Computed values

B<sub>i</sub> migration in hafnium metal (P6<sub>3</sub>/mmc) was studied in DFT (r2SCAN) (remark: this method missed its lab check on diffusivities), where its migration barrier for diffusion within the (001) plane (without zero-point energy) equals 2.16 eV and its migration barrier for diffusion within the (001) plane (with zero-point energy) equals 2.12 eV.
C<sub>i</sub> migration in molybdenum monophosphide (P-6m2) was studied in RPBE on rescaled r2SCAN geometries (remark: not checked against measurements), where its migration barrier for diffusion within the (001) plane (without zero-point energy) equals 1.07 eV and its migration barrier for diffusion within the (001) plane (with zero-point energy from r2SCAN) equals 1.07 eV.
P<sub>i</sub> migration in Ru<sub>2</sub>Al<sub>3</sub> (I4/mmm) was studied in DFT (r2SCAN) (remark: not checked against measurements), where its migration barrier for diffusion within the (001) plane (without zero-point energy) equals 1.24 eV and its migration barrier for diffusion within the (001) plane (with zero-point energy) equals 1.22 eV.